Calculated properties

* Be4 Ga1 Rh1 in F-43m: DFT (r2SCAN) calculated VBM–CBM gap 0.00 eV